Simulation summary

When an In atom (bonded to 6 O; to 5 O without the defect; 2.75 Å from the defect) at interstitial H (charge -1; as a hydroxyl; nearest metals Zn at 2.4 Å, Ga at 2.4 Å, Ga at 2.5 Å, Ga at 2.6 Å and In at 2.7 Å) in InGaZnO$_4$ in a low-density amorphous state at 5.53 g/cm³ is calculated with LAK on r²SCAN geometries (remark: such values missed their lab check, which had only other elements; a learned potential made the glass; metals trap two of the electrons, and in HSE06 such forms are almost never as stable as charge +1; includes a lasting rearrangement of the glass), the C_Q(¹¹⁵In) is -210 MHz.